DFT results

| compound | case | theory | remark | result |
|---|---|---|---|---|
| clean Ru(0001) | reaction Hf(NEtMe)4 → C12H31HfN4* + H* (by C-H scission; Hf(NEtMe)4 = tetrakis(ethylmethylamido)hafnium) at a full inhibitor layer of aniline (bound by aniline → C6H6N* + ½ H2; 1.9 per nm²), less one molecule per cell,, 1.57 nm² of surface per supercell | r2SCAN+rVV10 | - | reacting C-H distance at the transition state 1.53 Å; reacting H-Ru distance at the transition state 1.61 Å; reacting C-Ru distance at the transition state 2.27 Å |
| clean W(110) | reaction Hf(NEtMe)4 → C12H31HfN4* + H* (by C-H scission; Hf(NEtMe)4 = tetrakis(ethylmethylamido)hafnium) at a full inhibitor layer of pyridine (bound by pyridine → C5H4N* + ½ H2; 4.7 per nm²), less one molecule per cell,, 1.48 nm² of surface per supercell | r2SCAN+rVV10 | the inhibitors move aside, over an unknown barrier | reacting C-H distance at the transition state 1.56 Å; reacting H-W distance at the transition state 2.72 Å; reacting C-W distance at the transition state 2.50 Å |